Formula; Space group; Case; Functional; Remark; Result
monoclinic HfO2; -; H in an interstitial position complexed with N in an interstitial position (H_{i}–N_{i}), charge 0, atom: N with 1 H at 1.02 Å, 1 O at 1.49 Å and 4 Hf at 2.20 to 2.94 Å, part of the defect; HSE06 ΔSCF on r²SCAN geometries; such values missed their lab check; N 1s binding energy minus that of nitrogen substituting for oxygen in charge state -1 3.69 eV
α-cristobalite SiO2(101) surface with 4.9 single silanol groups per nm²; -; "N atom (in C2H8NOSi; bonded to 2 C and Si) of the adsorbed product of the step O-SiH(NMe2)2* + H2O → O-SiH(NMe2)(OH)* + HNMe2 (earlier: SiH(NMe2)3 binds at O-H and loses NMe2 as HNMe2), 0.61 nm⁻² coverage"; PBEsol ΔSCF on r²SCAN+rVV10 geometries; "not checked against measurements; the product may have lower forms"; N 1s core-electron binding energy shift (ΔCEBE) from N attached to 2 C and one Si in gaseous (Me2N)3SiH 0.44 eV
β-Si3N4; P63/m; Bi on Si's site, charge +1, atom: N with 2 Si at 1.72 Å and 1 Bi at 2.02 Å, 2.0 Å from the defect; HSE06 ΔSCF on r²SCAN geometries; "such values missed their lab check; less sure, as charge may have moved towards the hole"; "N 1s XPS chemical shift vs. the equivalent site in the defect-free crystal 0.70 eV; N 1s BE shift referenced to the mean over N sites in the pristine host 0.81 eV"
Si(100)-(2×1), with one H on each dimer atom; -; "N atom (in C12H30HfN3; bonded to 2 C and Hf; one of 3 alike) of the adsorbed product of the step Si-H* + Hf(NEt2)4 → Si-Hf(NEt2)3* + HNEt2, coverage 0.85 per nm²"; r²SCAN ΔSCF on r²SCAN+rVV10 geometries; "not checked against measurements; the product may have lower forms"; "core-level N 1s binding-energy shift (relative to N bonded to 2 C and Hf in gaseous Hf(NEt2)4) 0.16 eV; initial-state part of the N 1s shift (relative to N bonded to 2 C and Hf in gaseous Hf(NEt2)4) 1.27 eV; final-state (screening) part of the N 1s shift (relative to N bonded to 2 C and Hf in gaseous Hf(NEt2)4) -1.11 eV"
c-BN; -; H in an interstitial position (H_{i}), charge +1, atom: N with 1 H at 1.01 Å and 3 B at 1.56 Å, 1.0 Å from the defect; r²SCAN ΔSCF; such values missed their lab check; "N 1s core-level binding energy shift from the defect-free crystal 1.47 eV; initial-state component of the nitrogen 1s XPS chemical shift, referenced to the defect-free host 1.53 eV; ΔEB(N 1s) due to final-state effects (vs. the pristine host) -0.06 eV"
bare α-Al2O3(0001); -; "N atom (in C4H12NSi; bonded to 2 C and Si, and to Al of the surface) of reacted SiMe2(NMe2)2 (split into C4H12NSi (on Al and O) and C2H6N (on Al)), coverage 0.73 per nm²"; PBEsol ΔSCF on r²SCAN+rVV10 geometries; "not checked against measurements; other products may be lower"; N 1s core-level binding energy minus that of N bonded to 2 C and one Si in SiMe2(NMe2)2(g) 0.95 eV
OH-terminated amorphous InGaZnO4 (6.9 OH nm⁻²); -; "N atom (in C11H24N3Zr; bonded to 2 C and Zr) of reacted ZrCp(NMe2)3 (turned into C11H24N3Zr (with H from the slab, on Ga and O)), 0.86 nm⁻² coverage"; PBEsol ΔSCF on r²SCAN+rVV10 geometries; "not checked against measurements; one small patch, and a learned potential made the glass; the surface is metastable, as it has a lower form; other products may be lower"; nitrogen 1s binding energy minus that of nitrogen bonded to 2 carbon atoms and one zirconium atom in gaseous ZrCp(NMe2)3 0.46 eV
2H-AlN; -; P incorporated on the Al sublattice (PAl), charge +2, atom: N with 1 P at 1.69 Å and 3 Al at 2.01 Å, 1.7 Å from the defect; r²SCAN ΔSCF; such values missed their lab check; "N 1s core-level binding energy shift from the defect-free crystal 2.47 eV; initial-state component of the nitrogen 1s XPS chemical shift, referenced to the defect-free host 2.56 eV; ΔEB(N 1s) due to final-state effects (vs. the pristine host) -0.09 eV"
amorphous HfO2 between TiN(001) electrodes with 5.2 more O per nm²; -; "N atom (bonded to 1 N at 1.34 Å and 3 Ti at 1.95 to 2.03 Å; 2.7 Å from the defect's centre; in the electrode's outer plane) at interstitial O (2.3 Å into the electrode from the electrode's outer plane) in a stack"; r²SCAN ΔSCF; "atoms' shifts narrowly missed their lab check; one small model of the interface; the stack has a lower, rebuilt form; includes a wider rearrangement of the stack"; ΔBE (N 1s, same atom, with defect minus without) 1.00 eV
wurtzite GaN; P6_3mc; Mg incorporated on the Ga sublattice complexed with a N vacancy defect (MgGa–VN), charge +2, atom: N with 3 Ga at 1.90 to 1.94 Å and 1 Mg at 1.97 Å, 2.0 Å from the defect; r²SCAN ΔSCF; such values missed their lab check; "N 1s core-level binding energy shift from the defect-free crystal 0.15 eV; initial-state component of the nitrogen 1s XPS chemical shift, referenced to the defect-free host 0.08 eV; ΔEB(N 1s) due to final-state effects (vs. the pristine host) 0.07 eV"
bare Ru(0001); -; "N atom (in C8H20N2Si; bonded to 2 C and Si, and to Ru of the surface) of reacted SiH2(NEt2)2 (split into C8H20N2Si (on Ru) and 2 × H (on Ru)), coverage 0.63 per nm²"; r²SCAN ΔSCF on r²SCAN+rVV10 geometries; "not checked against measurements; other products may be lower"; "core-level N 1s binding-energy shift (relative to N bonded to 2 C and Si in gaseous SiH2(NEt2)2, after adding the adsorbate-free surface's work function) 0.30 eV; initial-state part of the N 1s shift (relative to N bonded to 2 C and Si in gaseous SiH2(NEt2)2, after adding the adsorbate-free surface's work function) 2.85 eV; final-state (screening) part of the N 1s shift (relative to N bonded to 2 C and Si in gaseous SiH2(NEt2)2, after adding the adsorbate-free surface's work function) -2.55 eV"
clean RuAl(110); -; N atom (bonded to 2 C and Si) of intact adsorbed SiH(NMe2)3, 1.00 nm⁻² coverage; PBEsol ΔSCF on r²SCAN+rVV10 geometries; "not checked against measurements; at best metastable, as a reacted form is lower; the hole is probably overscreened in this small cell; a charge-transfer final state, so the main line may lie higher"; N 1s binding energy shift with respect to N bound to 2 C and one Si in gaseous tris(dimethylamino)silane after addition of the adsorbate-free substrate's work function 0.61 eV
SiO2/Si3N4; -; "N atom (bonded to 3 Si at 1.70 to 1.79 Å; 3.3 Å from the defect's centre; 3.7 Å into the amorphous Si3N4 from the interface) at an N vacancy (charge 0; spin moment 1 μB; 5.8 Å into the amorphous Si3N4 from the interface) in a stack"; r²SCAN ΔSCF on HSE06 geometries; "atoms' shifts narrowly missed their lab check; one small model of the interface; the mean of any spin-split line; atoms move off their sites"; N 1s core-level shift with respect to the mean binding energy in the interior of a-Si3N4 without the defect -0.30 eV
epitaxial Al0.25Ga0.75N on GaN(0001) with no misfit strain relaxation; -; "N atom (bonded to 4 Ga at 1.91 to 1.97 Å; 2.4 Å from the defect's centre; 6.1 Å into the GaN from the interface at the N face (000-1) of GaN) at interstitial H (charge -1; 5.5 Å into the GaN from the interface at the Ga face (0001) of GaN) in a stack"; r²SCAN ΔSCF on HSE06 geometries; "atoms' shifts narrowly missed their lab check; one small model of the interface; the alloy is an ordered stand-in"; ΔBE (N 1s, same atom, with defect minus without) -0.79 eV
TiN(111) covered by 2/3 ML O + 1/3 ML OH, both on the N sites that continue the bulk lattice; -; "N atom (in C2H7N, which has no bond to the surface; bonded to H and 2 C) of reacted Sn(NMe2)4 (split into C6H20N3Sn (with H2 from the slab, with no bond to the surface) and C2H7N (with H from the slab, with no bond to the surface)), 1.08 nm⁻² coverage"; PBEsol ΔSCF on r²SCAN+rVV10 geometries; "not checked against measurements; an idealized termination; other products may be lower; the hole is probably overscreened in this small cell"; N 1s BE shift vs. N bonded to 2 C and Sn in Sn(NMe2)4(g) (WF of adsorbate-free surface added) -0.36 eV
bare (111)-oriented copper surface; -; N atom (bonded to 3 H, and to Cu of the surface) of intact adsorbed NH3, 1.14 nm⁻² coverage; RPBE ΔSCF on r²SCAN+rVV10 geometries; not checked against measurements; N 1s BE shift from N with 3 bonded H neighbors in NH3 vapor (WF of the adsorbate-free surface added) -0.92 eV
(001)Si/Si3N4 structure; -; "N atom (bonded to 3 Si at 1.74 to 1.76 Å; 5.9 Å from the defect's centre; 0.8 Å into the amorphous Si3N4 from the interface) at a Si vacancy with added 2 H (charge -1; spin moment 1 μB; 4.3 Å into the Si from the interface) in a stack"; HSE06 ΔSCF; "atoms' shifts narrowly missed their lab check; one small model of the interface; the mean of any spin-split line"; ΔBE (N 1s, same atom, with defect minus without) -0.29 eV
bare, unpassivated NiSi(010) (space group No. 62, Pnma setting, b shortest); -; "N atom (in N2; bonded to N, and to Ni of the surface) of reacted N2O (split into N2 (on Ni) and O (on Si)), 0.89 nm⁻² coverage"; RPBE ΔSCF on r²SCAN+rVV10 geometries; "not checked against measurements; the thin slab distorts; the surface is metastable, as it has a lower form; other products may be lower"; core-level N 1s binding-energy shift (relative to N bonded to N and O in gaseous N2O, after adding the adsorbate-free surface's work function) -7.37 eV
Mo(110), with half a layer of O in threefold hollows (2×1); -; "N atom (bonded to 2 C and Zr, and to Mo of the surface; one of 3 alike) of intact adsorbed ZrCp(NMe2)3, coverage 0.89 per nm²"; PBEsol ΔSCF on r²SCAN+rVV10 geometries; "not checked against measurements; at best metastable, as a reacted form is lower"; N 1s binding energy shift relative to N bonded to 2 C and Zr in gas-phase CpZr(NMe2)3, with the work function of the adsorbate-free surface added 0.20 eV
bare (111)-oriented iridium surface; -; "N atom (bonded to 2 C and Sn, and to Ir of the surface; one of 2 alike) of intact adsorbed Sn(NMe2)4, 0.98 nm⁻² coverage"; PBEsol ΔSCF on r²SCAN+rVV10 geometries; "not checked against measurements; partly dissociated, with a bond stretched by over 18%; at best metastable, as a reacted form is lower"; N 1s BE shift vs. N bonded to 2 C and Sn in Sn(NMe2)4(g) (WF of adsorbate-free surface added) 0.04 eV